First-principles data

a free-standing (111) film of 10 cation layers cut from polar orthorhombic (Pca21) Hf0.5Zr0.5O2, polar axis c, Hf and Zr in alternate planes, with 1 × (F⁻ added on the positive face and O replaced by F on the negative face) per 45 Å² cell | r2SCAN+rVV10 (remark: not checked against measurements) | ⟨d_bond⟩ in cation layer 7 from the P+ face 2.139 Å | ⟨d_bond⟩ in cation layer 8 from the P+ face 2.139 Å | ⟨d_bond⟩ in cation layer 9 from the P+ face 2.139 Å | ⟨d_bond⟩ in cation layer 10 from the P+ face 2.115 Å